Simulation summary

Formula  Space group  System  Functional  Surface energy σ [J/m^2]
orthorhombic LaNb3O9  No. 33  (011) surface plane  r2SCAN meta-GGA  1.14